First-principles data

## Rh₁₂Ti₃Al (space group Fmm2)
r2SCAN results
enthalpy of formation: -0.6 eV/atom